Formula; Symmetry; Functional; Result
VTl4Br7; C2/m; r²SCAN+U+rVV10; "NN V–Br separation 2.53 Å; NN Tl–Br separation 2.98 Å"
RuMnCaAs2; I-4m2; r2SCAN; "main component V_zz of the EFG tensor at Ca -0.71 ×10²¹ V/m²; asymmetry parameter of the electric field gradient at Ca 0.50; modulus of the calcium nuclear quadrupole coupling e²Qq/h 0.698 MHz; highest ν_NQR(Ca) 0.146 MHz; main component V_zz of the EFG tensor at Mn 3.18 ×10²¹ V/m²; asymmetry parameter of the electric field gradient at Mn 0.58"
AlCa4Ge3; Pmm2; r2SCAN; "plasma frequency 2.43 eV; Fermi-surface rms average of v_F 4.96 ×10⁵ m/s; ρ_0 × λ 43.8 ×10⁻¹⁶ Ω m²; min. plasma freq. 0.84 eV; largest principal plasma frequency 3.47 eV; resistivity–mean free path product along the best axis 22.4 ×10⁻¹⁶ Ω m²"
TlPbVBr6; P312; r²SCAN+U+rVV10 shifted to the HSE06 gap; "refractive index n (λ → ∞) 2.08; high-frequency dielectric constant 4.31; n(589 nm) 2.41; zero-frequency electronic birefringence Δn(0) 0.090; birefringence Δn at 589 nm 0.413; direct optical absorption onset E_onset at 1 μm⁻¹ 2.11 eV"
Au3AgBa2; Fmmm; r2SCAN; atomic volume 29 Å^3/atom
Fe2Mn7Hf3; R-3m; r2SCAN; "mean Bader basin volume V_Bader of Hf 15.3 Å³; mean Bader basin volume V_Bader of Mn 14.6 Å³; mean Bader basin volume V_Bader of Fe 14.4 Å³"
Li2NaSbBr6; R3; r²SCAN+rVV10 shifted to the HSE06 gap; "refractive index n (λ → ∞) 2.09; high-frequency dielectric constant 4.35; n(589 nm) 2.20; zero-frequency electronic birefringence Δn(0) 0.028; birefringence Δn at 589 nm 0.036; Abbe number V_d 12"
Hf3MgN4; Pm-3m; r2SCAN; N(E_F) 0.14 per eV per atom
InAcCaBr6; P-31c; r²SCAN+rVV10; "bromine 4p occupation number per atom 5.5; occupied Br 4p band center relative to the valence band maximum -2.38 eV"
Al4Pd4La3; I-43m; r2SCAN; "average net Bader charge per La atom 1.46 e; average net Bader charge per Pd atom -2.46 e; average net Bader charge per Al atom 1.36 e"
Y4GeSe2S; P2/m; r2SCAN; "lightness in the CIE L*a*b* color space 59; a* -3; CIELAB yellow-blue coordinate b* 2; metric chroma C*_ab 3"
Cs2AgHg2Br8; C2/m; r²SCAN+rVV10; N(E_F) 0.17 per eV per atom